formula & space group & functional & result & experiment \\
\hline
Ta6C5Si & C2/m & r²SCAN+D3(BJ)-ATM & density of states within about 0.4 eV of the Fermi level 0.344 states/eV per atom & - \\
1T-HfS2 & P-3m1 & r²SCAN+D3(BJ) & lattice constant a 3.620 Å; lattice constant c 5.864 Å; density 6.053 g/cm³; mean distance to the nearest neighbour 2.534 Å; mean spacing of the layers 5.864 Å & a = 3.635 Å (CdI2 type), density 6.03 g/cm³ (hexagonal, theoretical density) \\